Q: What does r²SCAN give for zinc blende boron nitride?
A: The bulk modulus divided by modulus of rigidity is 0.97, the longitudinal wave velocity is 16.3 km s⁻¹, the transverse wave speed cT is 10.7 km s⁻¹, the Debye-averaged speed of sound is 11.7 km s⁻¹, the θ_Debye is 1938 K and the minimal lattice thermal conductivity (k_min) is 6.4 W m⁻¹ K⁻¹.
When it is measured, the longitudinal speed of sound is 16420 m/s, or 16.42 km/s (zinc blende, average calculated from measured elastic moduli), the transverse speed of sound is 10780 m/s (zinc blende, average calculated from measured elastic moduli) and the Debye temperature is 1700 K (zincblende, derived from infrared spectrum, infrared spectroscopy).

Q: What does r²SCAN give for CaZr₄Rh₅ (P4/mmm) (remark: metallic, and in good metals electrons carry most of the heat)?
A: The bulk modulus divided by modulus of rigidity is 3.09, the longitudinal wave velocity is 4.58 km s⁻¹, the transverse wave speed cT is 2.18 km s⁻¹, the Debye-averaged speed of sound is 2.45 km s⁻¹, the θ_Debye is 276 K and the minimal lattice thermal conductivity (k_min) is 0.71 W m⁻¹ K⁻¹.